First-principles data

According to vdW-DF2, Bi6Se2S4Te3 (space group Cm) (remark: doubtful: it includes the strain energy of another functional's geometry) has an E_mix (ref. Bi2Se2Te and Bi2S2Te, both R3m) of 4.310 meV per atom.